DFT results

Q: What does r²SCAN give for Rh₈MgLa₃ in R3m, #160?
A: The imaginary dielectric function ε2 (interband only) at 3 eV is 16 and the imaginary dielectric function ε2 (interband only) at 5 eV is 9.3.

Task: estimate the r²SCAN+rVV10 shifted to the HSE06 gap result for C₉H₉N₅O₃ in Cc, #9.
Answer: n (λ = 589 nm, E at 32° to c) 1.57, refractive index at 589 nm for light polarized at 27° to a 1.87 and real part of the refractive index for E ∥ b at 589 nm 1.89

Task: estimate the r²SCAN result for wurtz-kesterite SnZnLi₂S₄.
Answer: zinc 3d occupation number per atom 10, centroid of the occupied Zn 3d PDOS (E_VBM = 0) -5.63 eV, tin 5s occupation number per atom 1.1, centroid of the occupied Sn 5s PDOS (E_VBM = 0) -7.93 eV, tin 5p occupation number per atom 2.0 and sulfur 3p occupation number per atom 5.0

Q: What does r²SCAN+U shifted to the HSE06 gap give for Li₃CoCO₇P in P2₁/m, #11?
A: The zero-frequency electronic refractive index is 1.64, the electronic dielectric constant is 2.68, the 589 nm refractive index is 1.65, the zero-frequency electronic birefringence Δn(0) is 0.089, the double refraction for 589 nm light is 0.093 and the Abbe value is 62.